solution-phase reaction HF + SiH2(OH)(GeH3) → SiHF(OH)(GeH3) + H2 (solvent: water), 1 mol dm⁻³ in pure water, undissociated forms, no explicit solvent by DLPNO-CCSD(T)/CBS//B3LYP-D4 plus ωB97M-V/SMD solvation (remark: checked against only a few measurements; the continuum hydrates HF too weakly) => Gibbs energy of reaction at 25 °C -112.3 kJ/mol
the aqueous reaction HF + GeF3(NH2) → NH3 + GeF4, undissociated molecules at 1 mol/L in pure water, no explicit solvent by r²SCAN-D4/SMD//B3LYP-D4 (remark: checked against only a few measurements; the continuum hydrates HF too weakly) => Gibbs energy of reaction at 25 °C -4.2 kJ/mol
the aqueous reaction NH2OH + GeH(OH)2(SiH3) → GeH(OH)2(ONH2) + SiH4, undissociated molecules at 1 mol/L in pure water, no explicit solvent by PBE0-D3(BJ)/SMD//B3LYP-D4 (remark: checked against only a few measurements) => Gibbs energy of reaction at 25 °C -15.5 kJ/mol
solution-phase reaction Si(NH2)2(NHSiH3)2 + H2O2 → SiH3(NH2) + Si(NH2)2(OOH)(NHSiH3) (solvent: water), 1 mol dm⁻³ in pure water, undissociated forms, no explicit solvent by LC-ωPBE-D3(BJ)/SMD//B3LYP-D4 (remark: checked against only a few measurements) => Gibbs energy of reaction at 25 °C -18.2 kJ/mol
the aqueous reaction HF + Si(OH)3(Si(GeH3)2(SiH3)) → SiF(OH)3 + SiH(GeH3)2(SiH3), undissociated molecules at 1 mol/L in pure water, no explicit solvent by ωB97M-V/SMD//B3LYP-D4 (remark: checked against only a few measurements; the continuum hydrates HF too weakly) => Gibbs energy of reaction at 25 °C -148.7 kJ/mol, electronic energy of reaction -132.9 kJ/mol
solution-phase reaction S(O)2(OH)(OOH) + SiH2(OH)(GeH3) → H2SO4 + SiH2(OH)(OGeH3) (solvent: water), 1 mol dm⁻³ in pure water, undissociated forms, no explicit solvent by ωB97M-V/C-PCM//B3LYP-D4 (remark: checked against only a few measurements) => Gibbs energy of reaction at 25 °C -479.9 kJ/mol
solution-phase reaction HF + Cd(OH)(SH)(H2O)2 → H2S + CdF(OH)(H2O)2 (solvent: water), 1 mol dm⁻³ in pure water, undissociated forms, no explicit solvent by DLPNO-CCSD(T)/CBS//B3LYP-D4 plus ωB97M-V/SMD solvation (remark: checked against only a few measurements; the continuum hydrates HF too weakly) => Gibbs energy of reaction at 25 °C 27.2 kJ/mol
aqueous reaction NH2OH + H14Si9 (SMILES [SiH2]1[SiH]2[SiH2][SiH]3[SiH2][SiH]1[SiH2][SiH]3[SiH2]2) → H15NOSi9 (SMILES NO[Si]12[SiH2][SiH]3[SiH2][SiH]([SiH2][SiH]1[SiH2]3)[SiH2]2) + H2, 1 mol dm⁻³ in pure water, undissociated forms, no explicit solvent by LC-ωPBE-D3(BJ)/SMD//B3LYP-D4 (remark: checked against only a few measurements) => Gibbs energy of reaction at 25 °C -25.0 kJ/mol